Calculations on the reaction Mo(NtBu)2(NMe2)2 → Mo(NtBu)(NMe2)2* + NtBu* (Mo(NtBu)2(NMe2)2 = bis(tert-butylimido)bis(dimethylamido)molybdenum) at a full inhibitor layer of acetic acid (bound by AcOH → C2H3O* + O* + ½ H2; 3.9 per nm²), less one molecule per cell, on clean Mo(110) (1.54 nm² supercell) with rev-vdW-DF2//r2SCAN+rVV10 (remark: not checked against measurements; the inhibitors move aside, over an unknown barrier) yield an adsorbed-product state energy with respect to the isolated reactants of -1.01 eV.
With optB88-vdW//r2SCAN+rVV10, we obtain for the reaction [CH3S]* + HfCl4 → Cl* + [CH3S]HfCl3 at a full inhibitor layer of methanethiol (bound by MeSH → CH3S* + ½ H2; 6.3 per nm²) on bare Ru(0001) (1.57 nm² cell) (remark: not checked against measurements; the separated products may be too high) an energy of the separated products relative to the separated reactants of 1.27 eV.
With rev-vdW-DF2//r2SCAN+rVV10, we obtain for the reaction O-H* + WF6 → O-WF5* + HF on amorphous SiO2 film surface with an areal OH density of 4.1/nm² (1.45 nm² supercell) (remark: not checked against measurements; one patch of a glass that a learned potential made; the slab has a lower form) an adsorbed-product state energy with respect to the isolated reactants of 0.17 eV, an energy of the separated products relative to the separated reactants of 0.19 eV and a product desorption energy of 0.02 eV.